DFT results

Sc4AuGa3 in P4/mmm was studied in DFT-HSE06, where its density of states within about 0.4 eV of the Fermi level equals 0.447 states/eV per atom.